Computed values

1. sapphire (Al2O3), complex formed by substitutional carbon on the oxygen site and substitutional carbon on the oxygen site, charge 0, spin 1, about C1 symmetry, nucleus: Al with 5 O at 1.86 to 2.02 Å and 1 C at 2.05 Å, 2.95 Å from the atom with the most spin: r2SCAN on HSE06 geometries (remark: the isotropic part lacks core polarization) isotropic ²⁷Al hyperfine coupling a 93.8 MHz, axial ²⁷Al hyperfine coupling b (A∥ = a + 2b) 6.33 MHz
2. wurtzite AlN (P63mc), Tc on Al's site, charge +1, spin 1/2, about Cs symmetry, nucleus: Al with 4 N at 1.86 to 1.92 Å, 3.14 Å from the atom with the most spin, mean of 2 alike: DD-PBE0 on HSE06 geometries (remark: the isotropic part lacks core polarization) isotropic ²⁷Al hyperfine coupling a 6.58 MHz, axial ²⁷Al hyperfine coupling b (A∥ = a + 2b) 1.16 MHz